Task: estimate the RPBE result for a (314̄1) twin boundary in TiB₂ with the AlB₂ structure (remark: not checked against measurements).
Answer: grain boundary energy 3.367 J/m2

Task: estimate the DFT-LDA result for layered hexagonal Al₀.₇₅Sc₀.₂₅N alloyed with Ga (8.33% of the cation sublattice), flat layers imposed (clamped to the wurtzite phase's (0001) plane at -1% biaxial strain, one quasi-random Al32Sc12Ga4N48 cell) (remark: not checked against measurements).
Answer: lattice parameter a 3.172 Å and c 4.490 Å

Task: estimate the ωB97M-V//r2SCAN+rVV10 result for adsorption structure of H₂O on dehydrated a-SiO₂ bearing 1.4 free OH nm⁻² and strained, surface-exposed silicon atoms (coverage 0.69 per nm², intact) (remark: the same calculation in r2SCAN+rVV10 missed its lab check; one small patch, and a learned potential made the glass; the surface is metastable, as it has a lower form; at best metastable, as a reacted form is lower in r2SCAN+rVV10).
Answer: binding energy to the surface (negative if bound) -1.04 eV

Task: estimate the PBEsol + transition-state theory with r2SCAN vibrations result for YSi (Cmcm) (stoichiometric crystal) (remark: the same calculation in r2SCAN missed its lab check on diffusion in compounds; a lower path may exist).
Answer: activation energy for net-transport (not tracer) diffusion of Si along the a axis at 300 °C 4.18 eV, log10 D_Si (cm²/s) at 100 °C, ∥ a, net transport, not tracer -56.6, log10 D_Si (cm²/s) at 300 °C, ∥ a, net transport, not tracer -36.9 and log10 D_Si (cm²/s) at 400 °C, ∥ a, net transport, not tracer -31.4

Task: estimate the r2SCAN meta-GGA result for a stack of pseudomorphic Al0.5Ga0.5N on GaN(0001) (interface 1, the Ga face, (0001), of GaN against Al0.5Ga0.5N) (remark: the alloy is an ordered stand-in; not checked against measurements).
Answer: conduction band offset (CBM of Al0.5Ga0.5N less that of GaN) 0.64 eV

Q: What does rev-vdW-DF2 give for solid Sn(PMe3)2Cl4 (molecular crystal, space group P21/c, 2 formula units per primitive cell) (remark: this method missed its lab check on differences between like compounds; this functional's sublimation energies depend on the pseudopotentials)?
A: The ΔE_sub (static, no vibrations) is 158.6 kJ/mol, the subl. enthalpy (298 K) is 153.3 kJ/mol, the static sublimation energy without molecular relaxation is 165.2 kJ/mol and the monomer relaxation energy E(optimized) − E(crystal geometry) is -6.6 kJ/mol.

Q: What does r2SCAN meta-GGA give for an O atom (bonded to 2 Ga and 1 Zn; 2.97 Å from the defect) at an O vacancy holding one H (charge +1; as H on metal; the missing O was bonded to 2 Ga and 1 Zn; nearest metals Ga at 1.7 Å, Ga at 1.9 Å, Zn at 2.0 Å, In at 3.2 Å and Zn at 3.4 Å) in amorphous In-Ga-Zn-O (In:Ga:Zn = 1:1:2) (remark: not checked against measurements; a learned potential made the glass; without the cell's charged background, about 0.2 eV higher per unit of positive charge; with the core hole its sign may differ)?
A: The initial-state oxygen 1s core-electron binding energy minus its mean value in the film without defects is 0.03 eV and the initial-state chemical shift of the O 1s XPS binding energy from the same atom's defect-free value is 0.26 eV.

Task: estimate the r2SCAN+rVV10 result for (cyclopentadienyl)tris(dimethylamido)hafnium adsorbed on a full inhibitor layer of 1,2,4-triazole (bound by triazole → C2H3N3*; 2.7 per nm²), less one molecule per cell, on pristine W(110) (1.48 nm² cell).
Answer: closest approach of the molecule's C to any surface W atom 2.14 Å, height of the precursor's Hf relative to the undisturbed layer's topmost non-H atom 2.1 Å and adsorbate net charge from Bader analysis -1.00 e

Task: estimate the r2SCAN+rVV10 result for single-layer NbOCl₂ with the NbOI₂-type structure (at -2% strain along the halogen-bridged axis with the other axis held, in a form with no polar shift, on the polar form's lattice) (remark: not checked against measurements).
Answer: energy difference ΔE (this structure minus the polar one) 39.15 meV per 8-atom cell

Task: estimate the r2SCAN meta-GGA result for an In atom (bonded to 6 O; 3.59 Å from the defect) at interstitial H (charge -1; as H on metal; nearest metals Zn at 1.6 Å, Zn at 1.8 Å, In at 2.2 Å, Zn at 2.6 Å and Zn at 3.4 Å) in amorphous In-Zn-O with In:Zn = 1:3 (remark: such values missed their lab check, which had only other elements; a learned potential made the glass; usually not the lowest form at this charge; includes a lasting rearrangement of the glass).
Answer: ¹¹⁵In nuclear quadrupole coupling constant (C_Q) 126 MHz and η (EFG) 0.69

Q: What does harmonic transition-state theory on RPBE//rev-vdW-DF2 give for cyclo[CCHCHCHCH]* → cyclo[CCCHCHCH]* + H* on Rh(211)?
A: The log10 k_fwd (s⁻¹) at 200 °C is 5.5, the log10 k_fwd (s⁻¹) at 300 °C is 6.8, the log10 k_fwd (s⁻¹) at 400 °C is 7.8 and the log10(k_rev/s⁻¹) at 300 °C, per site at unit coverages is 8.5.

Q: What does r2SCAN+rVV10 give for a shorted HfO₂-based FeCAP (Pca21 phase, (111) orientation) with Cu(111) electrodes (6 cation planes thick, fcc Cu strained to fit the film, abrupt single-domain model, polarization counted from cubic fluorite) (remark: not checked against measurements)?
A: The min. principal electrode strain for lattice matching to the film (tensile > 0) is -6.2 % and the highest eigenvalue of the in-plane strain tensor of the electrode matched to the film (tension positive) is -3.7 %.

Q: What does a collision-limit estimate on CCSD(T)//PBE0-D3(BJ) give for the gas-phase reaction MgCl(NiPr2) → MgCl + NiPr2 (remark: not checked against measurements)?
A: The maximum possible log10 k∞ at 200 °C, k∞ in s⁻¹ is -15.3, the maximum possible log10 k∞ at 300 °C, k∞ in s⁻¹ is -9.4 and the maximum possible log10 k∞ at 400 °C, k∞ in s⁻¹ is -5.2.

Q: What does HSE06 + one-dimensional multiphonon theory give for gold incorporated on the indium sublattice in indium(III) phosphide (net spin 1 μB at charge -1 and 0 μB at charge -2) (remark: from an extrapolated curve; other routes probably dominate; such values missed their lab check badly, and real capture can be far faster)?
A: The hole capture cross-section σ_p at 300 K via direct multiphonon emission, defect charge q = -2 before capture is 4.1e-23 cm², the hole capture cross-section σ_p at 450 K via direct multiphonon emission, defect charge q = -2 before capture is 4.2e-21 cm², the hole capture coefficient C_p at 300 K by direct multiphonon capture, initial charge state -2 is 5.8e-16 cm³/s and the activation energy of the hole capture cross section near 300 K for charge state -2 is 0.29 eV.

Q: What does RPBE//rev-vdW-DF2 give for FeB-type titanium monosilicide?
A: The harmonic formation enthalpy at 298 K is -0.742 eV/atom.

Q: What does r2SCAN meta-GGA give for a substitutional nitrogen impurity (N_O) in amorphous In-Ga-Zn-O of composition In:Ga:Zn = 3:1:1 (at an O site originally bonded to Zn at 1.91 Å, In at 2.02 Å, In at 2.03 Å) (remark: a learned potential made the glass; not checked against measurements, and a related check on crystals missed; the RPA puts such levels lower in energy; one site in one model)?
A: The transition level (+/−) below E_c is 0.28 eV.

Task: estimate the B2GP-PLYP-D3(BJ)//ωB97X-D3(BJ) result for the gas-phase electron-impact dissociative ionization e + C₂H₃ → CH₂⁺ + CH + 2e (parent molecule: vinyl radical) (remark: not checked against measurements).
Answer: thermodynamic energy threshold E_thr at 0 K 17.26 eV

Task: estimate the HSE06 (relaxed in HSE06) result for Cl on O's site in amorphous Ga2O3 (at an O site originally bonded to Ga at 1.79 Å, Ga at 1.86 Å, Ga at 1.98 Å) (remark: a learned potential made the glass; not checked against measurements; one site in one model; the ion has left its site, so it's more like an interstitial near a neutral vacancy; includes a lasting rearrangement of the glass).
Answer: transition level (+/−) below E_c 0.41 eV

Q: What does PBEsol on rescaled r2SCAN geometries give for a freestanding 0.64 nm (0001) film of ruthenium metal (P6₃/mmc) (3 atomic layers, with 7.9 N atoms/nm² adsorbed in an ordered layer on the top face, 300 K, current along [1-100]) (remark: not checked against measurements)?
A: The width-normalised ballistic conductance for a chemical potential shift of -0.2 eV is 11.6 G₀/nm, the width-normalised ballistic conductance for a chemical potential shift of -0.1 eV is 12.8 G₀/nm, the width-normalised ballistic conductance for a chemical potential shift of +0.1 eV is 12.1 G₀/nm and the width-normalised ballistic conductance for a chemical potential shift of +0.2 eV is 11.7 G₀/nm.

Task: estimate the r2SCAN+rVV10 result for the band of the symmetric Si-H stretch of SiH3 bonded to Si (one mode per cell) at the reacting site before the step Si2H5* → SiH* + SiH4(g) (at two bonded surface atoms (Si-Si2H5 and Si-H)) on H-terminated Si(110) (apart from the reaction site) (1.3 nm² cell).
Answer: wave number (harmonic) 2204 1/cm, band position with Morse anharmonic correction 2128 1/cm and harmonic wavenumber with deuterium substituted for hydrogen 1569 1/cm

Q: What does r2SCAN meta-GGA give for Cᵢ migration in intermetallic OsAl (Pm3̄m) (at the highest saddle for diffusion in three dimensions, C next to 2 Os and 2 Al) (remark: rough, from a coarse k-mesh)?
A: The V_rel is 10.7 Å3.

Q: What does ωB97M-V//r2SCAN+rVV10 give for ZnEt2 adsorbed on hydroxylated monoclinic ZrO2(-111), with 4.5 bridging OH per nm² (coverage 0.75 per nm², intact) (remark: not checked against measurements; a bond of the surface opens)?
A: The binding energy to the surface (negative if bound) is -1.56 eV.

Q: What does r2SCAN meta-GGA give for the exchange of a host Nb atom with a neighboring Nb vacancy in niobium disilicide (P6₂22) (3.25 Å jump with fractional vector 0.5, 0, -0.33) (remark: not checked against measurements)?
A: The migration barrier is 4.75 eV.

Q: What does r2SCAN-D4//ωB97X-D3(BJ) give for dissociative electron capture by gaseous GaH(NH₂) to give Ga(NH₂) + H⁻ (remark: not checked against measurements)?
A: The thermodynamic energy threshold E_thr at 0 K is 0.76 eV.